Computed values

According to r²SCAN, CuZn<sub>2</sub>AlSe<sub>4</sub> (space group I-42m, tetragonal) has a density of 5.03 g/cm³, an energy above competing phases of 0 meV/atom and a cohesive energy of 3.37 eV/atom.